{"formula": "Sr2MgRh2", "sg": "P4/mbm, No. 127", "xc": "r2SCAN meta-GGA", "λ at the reflectance dip [nm]": 510, "reflectance at the local minimum of the reflection spectrum [%]": 48}
{"formula": "AmMoO5", "sg": "P21/c, No. 14", "xc": "r2SCAN meta-GGA", "Am local moment [μB]": 4.58}